{"compound": "N on O's site in amorphous InGaZnO4 of low density (5.53 g/cm³)", "system": "charge 0, with N bonded to Zn at 1.99 Å, In at 2.18 Å, In at 2.41 Å, In at 2.48 Å", "method": "DFT (r2SCAN)", "remark": "a learned potential made the glass", "Bader charge of that N [e]": -1.17}
{"compound": "the gas-phase reaction TiCp2Me2 + H2O → TiCp2Me(OH) + CH4", "method": "transition-state theory on r2SCAN-D4//PBE0-D3(BJ)", "remark": "not checked against measurements; the barrier from the reactants' complex may be much higher", "log10 of the rate per molecule in s⁻¹ under 100 Pa of the co-reactant (200 °C)": -5.6, "log10 of the rate per molecule in s⁻¹ under 100 Pa of the co-reactant (300 °C)": -4.3, "log10 of the rate per molecule in s⁻¹ under 100 Pa of the co-reactant (400 °C)": -3.4}
{"compound": "amorphous In-Zn mixed oxide with a molar In-to-Zn ratio of 1:1", "system": "O atom (of a hydroxyl; neighbours Zn at 1.96 Å (which has 4 O), Zn at 2.03 Å (5 O), Zn at 2.07 Å (5 O); H at 1.017 Å; 1.02 Å from the defect) at interstitial H (charge +1; as a hydroxyl; nearest metals Zn at 2.2 Å, Zn at 2.4 Å, Zn at 2.5 Å, In at 2.6 Å and In at 2.7 Å)", "method": "r2SCAN ΔSCF", "remark": "a learned potential made the glass; includes a lasting rearrangement of the glass; without the cell's charged background, about 0.2 eV higher per unit of positive charge", "core-level O 1s binding-energy shift (relative to its element's mean in the defect-free film) [eV]": 1.33}
{"compound": "monoclinic ZrO₂", "space_group": "P2₁/c, monoclinic", "system": "migration of the manganese interstitial, path: the lowest for long-range travel along one line, charge +3", "method": "hybrid DFT (HSE06)", "remark": "a rival form or path lies close; the supercell may bias an open shell's anisotropy; not checked against measurements", "lowest principal value of the saddle's elastic dipole less the ground state's orientation average (positive if it expands the crystal) [eV]": -1.0, "middle principal value of the saddle's elastic dipole less the ground state's orientation average (positive if it expands the crystal) [eV]": 10.1, "highest principal value of the saddle's elastic dipole less the ground state's orientation average (positive if it expands the crystal) [eV]": 20.1}
{"compound": "amorphous In-Ga-Zn-O (In:Ga:Zn = 1:1:2)", "system": "O atom (neighbours Ga at 1.88 Å (which has 5 O), Zn at 1.92 Å (4 O), In at 2.10 Å (5 O)), pristine, quenched model 1, 1 eV broadening, energies calibrated against the measured ZnO peak", "method": "LAK with a full core hole on r2SCAN geometries", "remark": "not checked against measurements; a learned potential made the glass", "peak cross-section of the O K-edge absorption (1st of 5 peaks) [Mb]": 0.92, "peak cross-section of the O K-edge absorption (2nd of 5 peaks) [Mb]": 0.65, "peak cross-section of the O K-edge absorption (3rd of 5 peaks) [Mb]": 0.54, "peak cross-section of the O K-edge absorption (4th of 5 peaks) [Mb]": 0.77, "peak cross-section of the O K-edge absorption (5th of 5 peaks) [Mb]": 0.57}
{"compound": "ferroelectric orthorhombic HfO₂", "system": "nitrogen replacing oxygen, charge 0, spin 1/2, on the O site with 3 Hf at a mean 2.10 Å, about C1 symmetry, nucleus: O with 4 Hf at 2.12 to 2.26 Å, 2.8 Å from the atom with the most spin", "method": "PBEsol on HSE06 geometries", "remark": "the electron may be partly the host's own", "isotropic ¹⁷O hyperfine coupling a [MHz]": -6.72, "axial ¹⁷O hyperfine coupling b (A∥ = a + 2b) [MHz]": -4.90, "quadrupole coupling eQVzz/h of ¹⁷O [MHz]": -1.05, "net spin on the atom (in its Voronoi cell) [electrons]": 0.031}
{"compound": "gas-phase electron-impact dissociative ionization e + InH(NH₃) → InH⁺ + NH₃ + 2e", "method": "CCSD(T)//ωB97X-D3(BJ)", "remark": "not checked against measurements", "thermochemical threshold energy at 0 K [eV]": 8.38}
{"compound": "Ge substituting for one Ir atom at a depth of 2.2 Å in Ir(111)", "method": "BEEF-vdW on rescaled rev-vdW-DF2 geometries", "remark": "the same calculation in rev-vdW-DF2 missed its lab check on pure metals", "substitution energy (Ge taken from solid Ge, Ir returned to solid Ir) [eV]": 0.23, "segregation energy (from the like site 4.4 Å deep, negative if this site is favored) [eV]": -0.34}
{"compound": "gaseous CF2ClI", "system": "name: chlorodifluoroiodomethane", "method": "binary-encounter-Bethe (BEB) theory on Hartree-Fock orbitals with an ωB97M-V threshold", "remark": "not checked against measurements", "electron-impact ionization rate coefficient (Maxwellian electrons, kT = 2 eV) [m³/s]": 2.7e-16, "electron-impact ionization rate coefficient (Maxwellian electrons, kT = 3 eV) [m³/s]": 2.2e-15, "electron-impact ionization rate coefficient (Maxwellian electrons, kT = 5 eV) [m³/s]": 1.4e-14, "electron-impact ionization rate coefficient (Maxwellian electrons, kT = 10 eV) [m³/s]": 7.3e-14}
{"compound": "β-Si₃N₄(0001) carrying OH at 6.0 per nm² and NH at 6.0 per nm², with 2.0 OH per nm² converted to F", "system": "1.50 nm^2 surface supercell", "method": "r2SCAN+rVV10", "remark": "from a provisional projection; the starting surface has a lower form", "mean F-Si ICOHP (added F bonded to 1 Si) [eV]": -8.77, "mean F-Si bond order ICOBI (added F bonded to 1 Si)": 0.64}
{"compound": "Al on In's site with added H near the interface of amorphous HfO2 on amorphous In2O3", "system": "0.3 Å into the amorphous In2O3 from interface 1", "method": "HISS", "remark": "one site in one model; not checked against measurements", "binding energy (positive if bound) relative to a free H atom (Fermi level at the VBM of amorphous In2O3) [eV]": 6.11, "binding energy (positive if bound) relative to a free H atom (Fermi level at mid-gap of amorphous In2O3) [eV]": 4.63, "binding energy (positive if bound) relative to a free H atom (Fermi level at the CBM of amorphous In2O3) [eV]": 3.15}
{"compound": "gas-phase dissociative ionization e⁻ + SnH3(iPr) → SnH3 + iPr⁺ + 2 e⁻", "method": "r2SCAN-D4//ωB97X-D3(BJ)", "remark": "not checked against measurements", "thermochemical threshold energy at 0 K [eV]": 9.69}
{"compound": "anatase TiO2 with 1 Ba for Ti and 1 O vacancy in 12 formula units", "system": "lowest arrangement found, stress-free, space group P1, the ideal anatase cell's axes a ≤ b", "method": "DFT (PBEsol)", "remark": "the same calculation in r2SCAN+rVV10 missed its lab check; the anatase cell is partly reconstructed", "soft-mode frequency along a [cm-1]": 223, "soft-mode frequency along b [cm-1]": 45, "soft-mode frequency along c [cm-1]": 247, "soft-mode share of the ionic permittivity along a": 0.13, "soft-mode share of the ionic permittivity along b": 0.14, "soft-mode share of the ionic permittivity along c": 0.13}
{"compound": "single rhenium adatom on suspended monolayer HfSe₂ (1T polytype) without defects", "method": "rev-vdW-DF2 on r2SCAN+rVV10 geometries", "remark": "not checked against measurements", "barrier to pass through the sheet from where it lands [eV]": 1.13}
{"compound": "orthorhombic GeAsSe", "space_group": "Pnna, orthorhombic", "system": "nitrogen in an interstitial position", "method": "r2SCAN+rVV10 with HSE06 band edges", "remark": "a lower state may be missing", "zero phonon line (hole capture at charge -1) [eV]": 1.47, "relaxation energy (hole capture at charge -1) [eV]": 0.27, "mean phonon energy (hole capture at charge -1) [meV]": 18, "lower bound on the Huang Rhys factor (hole capture at charge -1)": 15.5, "classical barrier to nonradiative capture (hole capture at charge -1) [eV]": 1.32, "emission width at 300 K (hole capture at charge -1) [eV]": 0.29}
{"compound": "gas-phase dissociative electron attachment e⁻ + Zn(OH)(acac) → Zn(OH)⁻ + acac", "system": "acac: acetylacetonato", "method": "ωB97M-V//ωB97X-D3(BJ)", "remark": "not checked against measurements", "thermochemical threshold energy at 0 K [eV]": 2.53}
{"compound": "α-cristobalite SiO₂(101) at a coverage of 4.9 NH₂ nm⁻²", "system": "band of the antisymmetric C-H stretch of CH3 bonded to N (the higher in wavenumber of 2 such; 2 modes per cell) at the reacting site after the step N-H* + Hf(NEtMe)4 → N-Hf(NEtMe)3* + HNEtMe, supercell cross-section 1.6 nm²", "method": "DFT (PBEsol)", "remark": "such values missed their lab check in r2SCAN+rVV10; one of several forms of this termination; the product may have lower forms", "harmonic wavenumber (intensity-weighted mean) [cm-1]": 2992}
{"compound": "water attack on cluster-modeled SiO₂ (Si(OSiH₃)(OH)₂-OSiH₃) with Si-O bond rupture in aqueous solution", "system": "associative route in pure H₂O, 3 explicit waters in addition to the reactants", "method": "ωB97M-V/SMD//B3LYP-D4", "remark": "this method missed its lab check", "electronic energy of the reactant complex relative to the separated reactants [kJ/mol]": -41.8, "electronic energy of the first transition state relative to the separated reactants (Si-O forms) [kJ/mol]": -4.3, "electronic energy of the first intermediate relative to the separated reactants (adduct) [kJ/mol]": -12.7, "electronic energy of the second transition state relative to the separated reactants (2 H transfers) [kJ/mol]": 21.3, "electronic energy of the second intermediate relative to the separated reactants (adduct) [kJ/mol]": 18.5, "electronic energy of the third transition state relative to the separated reactants (H transfer) [kJ/mol]": 16.4}
{"compound": "amorphous In-Ga-Zn-O (In:Ga:Zn = 3:1:1)", "system": "In atom (bonded to 6 O at 2.10 to 2.51 Å), sample 4, generated by quenching, no defect introduced", "method": "DFT (r2SCAN)", "remark": "such values missed their lab check, which had only other elements; a learned potential made the glass", "quadrupole coupling C_Q of ¹¹⁵In [MHz]": 184, "field-gradient asymmetry η": 0.50}
{"compound": "gaseous ReBr5", "system": "name: rhenium pentabromide", "method": "B2GP-PLYP-D3(BJ)//ωB97X-D3(BJ)", "remark": "not checked against measurements; spin-contaminated", "vertical ionization energy [eV]": 8.71}
{"compound": "Al(111)/w-AlN(0001)/Al(111) capacitor in short circuit", "system": "sharp-interface monodomain model, 10 cation planes numbered from tail to head of P, Al (fcc, Fm-3m) strained to the film's in-plane cell", "method": "r2SCAN+rVV10", "remark": "not checked against measurements; an electrode reconstructed", "mean cation Bader charge in cation plane 1 [e]": 2.40, "mean cation Bader charge in cation plane 2 [e]": 2.40, "mean cation Bader charge in cation plane 3 [e]": 2.40, "mean cation Bader charge in cation plane 4 [e]": 2.40, "mean cation Bader charge in cation plane 5 [e]": 2.40, "mean cation Bader charge in cation plane 6 [e]": 2.40}
{"compound": "gas-phase ion-pair formation e⁻ + GeMe(OH) → Ge(OH)⁺ + CH3⁻ + e⁻", "method": "r2SCAN-D4//ωB97X-D3(BJ)", "remark": "not checked against measurements", "thermochemical threshold energy at 0 K [eV]": 9.70}
{"compound": "Sr-doped 180° (100) domain wall (Sr on the Hf site) in the polar orthorhombic Pca2_1 phase of HfO₂", "system": "with the tetragonal pattern reversed and the polar layers in register, charge -2, defect at (0, 0, 0) of the non-polar parent's cell, one defect per 51 Å² of wall, wall moving with oxygen crossing the cation plane", "method": "r2SCAN on r2SCAN+rVV10 geometries", "remark": "not checked against measurements", "barrier for the same area of wall without the defect [eV]": 0.090}
{"compound": "gas-phase DEA reaction ZrCl₂(OH)₂ + e⁻ → ZrCl(OH)₂⁻ + Cl", "method": "r2SCAN-D4//ωB97X-D3(BJ)", "remark": "not checked against measurements", "thermochemical threshold energy at 0 K [eV]": 4.58}